Computed values

Q: What does r²SCAN give for a freestanding sheet of SnS2?
A: The lowest optical phonon at the zone centre (negative if imaginary) is 200.5 cm⁻¹.

Task: estimate the GGA-PBE result for ordered Hf0.5Ti0.5Si2 in Amm2 (sheared by +2.4% between the [010] and [100] axes).
Answer: density of states within about 0.2 eV of the Fermi level 0.243 states/eV per atom, energy relative to the unstrained cell 3.583 meV/atom and shear stress 3.096 GPa